According to HSE06@PBE, the (10-10) surface plane of 4H-SiC (space group P6_3mc) (10.7 Å film, hydrogen-capped) has a calculated direct gap E_g,dir of 3.585 eV. Experiment gives bulk SiC (cubic, F-43m) a smallest direct gap of 6.0 eV (300 K).